DFT results

* tetragonal Ir2CoNi in I-4m2, No. 119: r2SCAN+rVV10 theoretical band gap 0.0 eV
* rhombohedral ordered Ba0.8Ca0.2Te in R-3m, No. 166: optB88-vdW electron band mass 0.31 m₀